Crystal; Space group; Case; Method; Remark; Result
La2AsSb; P4/mmm; (110) surface, 9.4 Å film; HSE06; -; work function φ 3.90 eV
La2Os4GaCu3C2; I4mm; -; PBEsol; -; "D(E) averaged from about 0.4 eV below to about 0.4 eV above E_F 0.598 states/eV per atom; G_VRH 90.02 GPa; VRH-averaged elastic modulus E 233.7 GPa; highest zone-center phonon frequency of the computed cell 812.3 cm⁻¹; Poisson's ratio (Hill) 0.298; longitudinal sound speed in the polycrystalline material 5.105 km/s"
CuBiSF2; Cmcm; (110) facet, 7.3 Å film; HSE06; -; electron affinity χ 2.93 eV
SrCuNiF6; C2; (100) facet, 8.1 Å film; r²SCAN+rVV10; -; largest single-site spin moment (m_max) 1.748 μ_B
Sc3NiZn2; C2/m; Pd substituting for Ni, 1 in 4; r²SCAN+rVV10; -; D(E) averaged from about 0.4 eV below to about 0.4 eV above E_F 0.657 states/eV per atom
Rh2Cu3Ni3Pd4; I4/mmm; -; PET-OMat-S (machine-learned potential); -; ΔH_f 0.01 eV/atom
La4Se7S; P1; -; MACE-MPA-0 (machine-learned potential); -; ΔH_f -1.78 eV/atom
M-type lutetium tantalate; C2/c; Re_Lu center, 12.5% Re; HSE06; doubtful: the result may have an error that comes from the set-up or the analysis; largest single-site spin moment (m_max) 1.225 μ_B
CrTi3TaC5; R3m; -; MGGAC; -; "D(E) averaged from about 0.4 eV below to about 0.4 eV above E_F 0.257 states/eV per atom; spin polarization near the Fermi level 41.82 %; largest single-site spin moment (m_max) 2.422 μ_B"
Ca3Zn2Ge4; C2/m; (010) facet, 4.2 Å film; r2SCAN; -; "mean nearest-neighbor separation 2.673 Å; separation of the film's two opposite outermost atomic planes 2.288 Å; shortest interatomic contact 2.497 Å"
palmierite-type Ba3Nb2O8; R-3m; Lu substituting for Ba (6-fold site), 1 in 12; r²SCAN+D3(BJ); -; ΔE_sub 1.99 eV
double perovskite Ca2ScOsO6; -; (010) facet, 8.4 Å film; r²SCAN+D3(BJ)-ATM; "not the ground state; doubtful: it includes the strain energy of another functional's geometry"; surface energy σ 1.76 J m-2
Au3In3BiSb2; P3m1; -; r2SCAN; doubtful; D(E) averaged from about 0.4 eV below to about 0.4 eV above E_F 0.408 states/eV per atom
La4Ni3Sb8; Fmm2; -; PBEsol; -; D(E) averaged from about 0.4 eV below to about 0.4 eV above E_F 0.580 states/eV per atom
CsZnBr3; C2/m; (001) facet, 11.6 Å film; HSE12s; -; calculated E_gap 5.39 eV
HfZr2B6; P6/mmm; -; r2SCAN; -; "a-axis lattice constant 5.470 Å; c-axis lattice parameter 3.525 Å"